PBEsol gives TlSe-type TlInTe2 [I4/mcm] (on the lattice of TlInSe2) a density of states within about 0.2 eV of the Fermi energy of 0.060 states/eV per atom.
PBE+D3(BJ) predicts that Hf5S8Se2 [No. 164] has an average volume per atom of 22.1 Å^3/atom.